DFT results

Task: estimate the DFT-r2SCAN result for Cd2TiSnO6 (R3) (+0.8% biaxial strain in the (0001) plane).
Answer: perpendicular strain ε⊥ along the (0001) normal -0.845 %

Q: What does DFT-PBEsol give for rhombohedral Nb₇Pt₆ (R-3m)?
A: The formation energy from the elements is -0.5 eV per atom.

Q: What does PBE+U give for orthorhombic LuEu₂Rh₃Si₈ (Immm)?
A: The cell parameter a is 4.184 Å, the unit cell dimension b is 9.354 Å and the lattice parameter c is 12.16 Å.

Q: What does DFT-PBE give for LuAlO3 (R3m)?
A: The V/N is 12 A^3/atom.

Q: What does SevenNet-l3i5 (machine-learned potential) give for Ba3HfSn2O9 (P4/mmm)?
A: The V/N is 15 A^3/atom.

Task: estimate the MACE-MPA-0 (machine-learned potential) result for hexagonal Ta₃CrC₂ (P6₃/mmc).
Answer: V/N 13 A^3/atom

Task: estimate the PBE+D3(BJ) result for ZrTe2 (P-3m1).
Answer: DOS within ~0.2 eV of EF 0.339 states/eV per atom and mean Fermi velocity ⟨vF⟩ 5.354 10⁵ m/s

Q: What does DFT-r2SCAN give for cubic As₂Sn₂O₇ (Fd-3m)?
A: The formation energy from the elements is -1.1 eV per atom.

Q: What does DFT-PBE give for tetragonal BaCaZr₂O₆ (P4/mmm) (on the lattice of BaSrZr2O6)?
A: The electron effective mass m* is 0.52 m_e.

Task: estimate the MACE-MPA-0 (machine-learned potential) result for monoclinic Mg₃CdZn₂O₆ (Cm) (+2.4% biaxial strain in the (001) plane, other dimensions held).
Answer: E_strained − E_unstrained 10.88 meV atom⁻¹ and mean in-plane normal stress in the tension-positive convention 5.303 GPa

Task: estimate the DFT (LDA) result for tetragonal ScHfCu₂ (P4/mmm) (remark: without LO-TO splitting).
Answer: highest phonon wavenumber at q = 0 (without LO–TO splitting) 235 cm^-1

Task: estimate the DFT-PBEsol result for a sheet of FeNbSe4.
Answer: work function Φ 4.7 eV

Q: What does LAK give for ZrCd (P4/nmm)?
A: The calculated energy band gap is 0.0 eV.

Q: What does SCAN give for CuSn2SbBr8 (P4mm) (remark: doubtful: it includes the strain energy of another functional's geometry)?
A: The formation energy from the elements is -0.5 eV per atom.

Task: estimate the PBE0@PBE result for rhombohedral MgZrN₂ (R-3m).
Answer: calculated smallest direct gap 3.975 eV

Task: estimate the HSE06@PBE result for Ga3Al4PAs6 (Cm) (-2% biaxial strain in the (100) plane).
Answer: calculated energy band gap 1.9 eV

Q: What does DFT-PBEsol give for orthorhombic LiHS (Ama2) (+2.25% shear strain between [001] and [010])?
A: The lowest optical phonon frequency at Γ (imaginary shown as negative) is 102.4 cm^-1, the ⟨ε∞⟩ is 3.279 and the long-wavelength index of refraction (isotropic average) is 1.811.

Q: What does DFT-PBE give for Ta2S5 (Pmmn) (remark: doubtful: it relaxed to a cell whose proportions differ from the given one's by over 8%)?
A: The formation energy from the elements is -0.8 eV per atom.

Task: estimate the DFT-PBEsol result for tetragonal ScPS₄ (I-4).
Answer: formation energy from the elements -1.0 eV per atom

Task: estimate the DFT-PBEsol result for orthorhombic CoPt₂NiAl₄ (Amm2).
Answer: d_max from Al to its first coordination shell 3.198 Å

Q: What does r2SCAN+D4 give for Bi2O2S (I4/mmm)?
A: The V/N is 17 A^3/atom.

Q: What does HSEsol give for trigonal ordered Sc₀.₅In₀.₅N (P3m1) (-3% biaxial strain in the (0001) plane)?
A: The calculated smallest direct gap is 2.470 eV.

Task: estimate the DFT-PBE result for triclinic ordered Sn₀.₀₆₂₅Ge₀.₃₁₂₅Si₀.₆₂₅ (P1) (remark: doubtful: it includes the strain energy of another functional's geometry).
Answer: formation energy from the elements 0.1 eV per atom

Q: What does DFT-PBE give for a 2D form of Pt₃ZnSe₄ (remark: doubtful)?
A: The electron affinity is 5.2 eV.

Q: What does DFT-PBEsol give for SnSi2O6 (C2/c) (+1% biaxial strain in the (100) plane)?
A: The cell parameter a is 9.687 Å, the unit cell dimension b is 9.031 Å, the lattice parameter c is 5.431 Å, the theoretical density is 4.027 g/cc, the ⟨dNN⟩ is 1.670 Å and the minimum distance from O to its nearest neighbors is 1.609 Å.

Task: estimate the PET-OMat-S (machine-learned potential) result for tetragonal Pb₄SnSe₅ (I4/mmm).
Answer: formation energy from the elements -0.5 eV per atom

Q: What does DFT (LDA) give for tetragonal Fe₉CoPd₂ (P4/mmm) (+1.5% biaxial strain in the (001) plane, other dimensions held)?
A: The total magnetic moment per atom is 2.2 μB per atom.

Q: What does DFT-r2SCAN give for orthorhombic TiW₂NbSi₄ (Pmm2)?
A: The d_max from W to its first coordination shell is 3.120 Å.

Q: What does PET-OMat-S (machine-learned potential) give for monoclinic ordered In₀.₃₇₅Al₀.₆₂₅Sb (Cm)?
A: The formation energy from the elements is -0.1 eV per atom.

Q: What does HSE06@PBE give for orthorhombic PbSrHfSnO₆ (Pmmm)?
A: The calculated energy band gap is 4.6 eV.

Q: What does DFT-PBE give for tetragonal BaSnZr₂O₆ (I-42m)?
A: The calculated energy band gap is 2.7 eV.

Q: What does DFT-PBE give for a sheet of TiTe2?
A: The formation energy from the elements is -0.7 eV per atom.